Computed values

formula  theory  remark  log10[k∞(200 °C)/s⁻¹]  log10[k∞(300 °C)/s⁻¹]  log10[k∞(400 °C)/s⁻¹]
gas-phase reaction Ti(NiPr2)4 → Ti(NHiPr)(NiPr2)3 + propene  transition-state theory on ωB97M(2)//PBE0-D3(BJ)  not checked against measurements  -18.0  -12.5  -8.6
the gas-phase reaction Zn(nPr)2 → ZnH(nPr) + propene  transition-state theory on CCSD(T)//PBE0-D3(BJ)  not checked against measurements  -6.7  -3.2  -0.7
gas-phase reaction SiH2(NMe2)2 → Si(NMe2)2 + H2  transition-state theory on ωB97M-V//PBE0-D3(BJ)  not checked against measurements  -20.0  -14.1  -9.9
gas-phase reaction Si(tBu)Cl3 → SiHCl3 + Me2C=CH2  transition-state theory on PBE0-D3(BJ)  not checked against measurements  -22.9  -16.6  -12.1
gas-phase reaction CrO2(OiPr)2 → CrO2(OH)(OiPr) + propene  transition-state theory on r2SCAN-D4//PBE0-D3(BJ)  not checked against measurements  -8.3  -4.4  -1.7
gas-phase reaction SbH2(SH) → SbH + H2S  transition-state theory on ωB97M(2)//PBE0-D3(BJ)  not checked against measurements; the products need a change of spin  -5.6  -2.2  0.1
gas-phase reaction Ge(iPr)4 → GeH(iPr)3 + propene  transition-state theory on PBE0-D3(BJ)  not checked against measurements  -26.9  -19.6  -14.5
gas-phase reaction SiMe3(NiPr2) → SiHMe3 + iPrN=CMe2  transition-state theory on ωB97M-V//PBE0-D3(BJ)  not checked against measurements  -23.1  -16.8  -12.4
gas-phase reaction Si(vinyl)(NMe2)3 → SiH(NMe2)3 + C2H2  transition-state theory on PBE0-D3(BJ)  not checked against measurements  -26.7  -19.6  -14.6
gas-phase reaction AlCl2(NHMe) → AlHCl2 + HN=CH2  transition-state theory on ωB97M-V//PBE0-D3(BJ)  not checked against measurements; the saddle lies below the separated products  -6.2  -2.8  -0.5
gas-phase reaction AlMe2(NEtMe) → AlMe2(NHMe) + C2H4  transition-state theory on CCSD(T)//ωB97M-V  not checked against measurements  -19.3  -13.5  -9.4
gas-phase reaction SiH3(vinyl) → SiH2 + C2H4  transition-state theory on r2SCAN-D4//PBE0-D3(BJ)  not checked against measurements  -14.8  -9.8  -6.3
the gas-phase reaction ZnMeEt → ZnHMe + C2H4  transition-state theory on r2SCAN-D4//PBE0-D3(BJ)  not checked against measurements  -6.7  -3.2  -0.7
gas-phase reaction SiH2Br2 → SiBr2 + H2  transition-state theory on ωB97M-V//PBE0-D3(BJ)  not checked against measurements  -18.7  -13.0  -9.0
gas-phase reaction Sn(NHMe)4 → SnH(NHMe)3 + HN=CH2  transition-state theory on ωB97M(2)//PBE0-D3(BJ)  not checked against measurements  -13.2  -8.6  -5.3
the gas-phase reaction MoCpEt(CO)3 → MoCpH(CO)3 + C2H4  transition-state theory on ωB97M(2)//PBE0-D3(BJ)  not checked against measurements  -9.3  -5.2  -2.4
gas-phase reaction GeCl3(OEt) → GeHCl3 + MeCHO  transition-state theory on ωB97M(2)//PBE0-D3(BJ)  not checked against measurements  -17.8  -12.2  -8.3
the gas-phase reaction ZnH(OSiMe3) → Zn + SiMe3(OH)  transition-state theory on r2SCAN-D4//PBE0-D3(BJ)  not checked against measurements  -16.2  -11.0  -7.3
gas-phase reaction Ga(OMe)3 → GaH(OMe)2 + HCHO  transition-state theory on ωB97M-V//PBE0-D3(BJ)  not checked against measurements  -5.9  -2.5  -0.1
gas-phase reaction Ga(OtBu)3 → Ga(OH)(OtBu)2 + Me2C=CH2  transition-state theory on PBE0-D3(BJ)  not checked against measurements  -11.7  -7.1  -3.8
gas-phase reaction Si2H6 → SiH(SiH3) + H2  transition-state theory on r2SCAN-D4//PBE0-D3(BJ)  not checked against measurements; the saddle lies below the separated products; the program warned about an electronic state  -9.4  -4.7  -1.3
gas-phase reaction In(tBu)3 → InH(tBu)2 + Me2C=CH2  transition-state theory on r2SCAN-D4//PBE0-D3(BJ)  not checked against measurements  -2.1  0.6  2.4
gas-phase reaction SnH3(NEt2) → SnH2 + HNEt2  transition-state theory on PBE0-D3(BJ)  not checked against measurements  -6.0  -2.6  -0.2
gas-phase reaction GeH3(OtBu) → GeH3(OH) + Me2C=CH2  transition-state theory on ωB97M-V//PBE0-D3(BJ)  not checked against measurements  -13.0  -8.3  -5.0